Calculated properties

HSE12s predicts that Co4PtNi(11-20) surface [P6/mmm] (8.0-Å-thick slab) (remark: doubtful: the cells may be in different spin or electronic states, so their differences needn't come from the stated change) has a N(E) within ~0.2 eV of EF of 0.270 states/eV per atom, a DOS spin polarization near EF of -8.19 % and a largest local spin magnetic moment μ_spin of 2.516 μ_B.
HSE06 gives AuCu5(10-10) surface [P-62m] (3.9-Å-thick slab) (remark: doubtful) a N(E) within ~0.2 eV of EF of 0.270 states/eV per atom.
WC predicts that Rh3Cu7(110) surface [C2/m] (10.5-Å-thick slab) has a N(E) within ~0.2 eV of EF of 1.036 states/eV per atom.
OFR2 predicts that LaPtAuGa2 [P4/nmm] (remark: doubtful) has a N(E) within ~0.2 eV of EF of 0.540 states/eV per atom.
BEEF-vdW predicts that Ag8In3(110) surface [C2/m] (7.4-Å-thick slab) (remark: doubtful) has a N(E) within ~0.2 eV of EF of 0.394 states/eV per atom.
PBEsol predicts that IrCuAl2(110) surface [Cmme] (8.6-Å-thick slab) has a N(E) within ~0.2 eV of EF of 0.386 states/eV per atom.
HSE06 predicts that Ta2W3Mo2(0001) surface [R-3m] (12.9-Å-thick slab) has a N(E) within ~0.2 eV of EF of 0.602 states/eV per atom.
r2SCAN+SOC gives IrRh2Pt(11-20) surface [R-3m] (6.8-Å-thick slab) a N(E) within ~0.2 eV of EF of 1.406 states/eV per atom.
PBEsol gives Ti6CuTe2(10-10) surface [P-62m] (12.2-Å-thick slab) a N(E) within ~0.2 eV of EF of 1.447 states/eV per atom.
r2SCAN gives the (110) surface of HfZr4N [P-1] (7.4 Å film) a N(E) within ~0.2 eV of EF of 0.926 states/eV per atom.
OFR2 gives V4AlC2P(11-20) surface [P-6m2] (7.4-Å-thick slab) a N(E) within ~0.2 eV of EF of 0.810 states/eV per atom.
BEEF-vdW predicts that BaIr2PdGa4(11-20) surface [R-3m] (6.4-Å-thick slab) (remark: doubtful) has a N(E) within ~0.2 eV of EF of 0.624 states/eV per atom.